DFT results

Q: What does r2SCAN+rVV10 give for Sr2Mg12Mn4Rh9Pd8 (space group P-3m1)?
A: The magnetic moment is 0.00 Bohr magnetons per atom.